formula; symmetry; method; result
GeNb3C3Sn; P3m1; rVV10; electronic density of states near the Fermi level (within about 0.2 eV) 0.493 states/eV per atom
MnCoPt3Ni3; Pmm2; DFT (PBE); "electronic density of states near the Fermi level (within about 0.2 eV) 1.088 states/eV per atom; electron spin polarization in an energy window around E_F -55.00 %; max. atomic spin moment m_s 3.624 Bohr magnetons"
ordered Zn0.5Mg0.5; P4/mmm; WC; "electronic density of states near the Fermi level (within about 0.2 eV) 0.320 states/eV per atom; c11 54.84 GPa; c12 44.18 GPa; c13 51.31 GPa; c33 53.05 GPa; c44 43.35 GPa"
PtPdNi2; C2/m; LAK; "electronic density of states near the Fermi level (within about 0.2 eV) 0.418 states/eV per atom; mean Fermi speed 6.064 10⁵ m/s; electron spin polarization in an energy window around E_F -30.92 %; max. atomic spin moment m_s 1.056 Bohr magnetons"